Computed values

Formula  Space group  System  Theory  Remark  Defect formation enthalpy ΔH_f [eV]
In7P4As3  Cm  neutral As-on-In antisite (site 4 of 7), 42-atom cell, from the pure elements  DFT (PBEsol)  doubtful  1.55
ScZn3GaO6  R3m  neutral vacant oxygen site (Va_O) (site 1 of 6), relative to the pure elements, supercell of 33 atoms  DFT (PBEsol)  -  4.08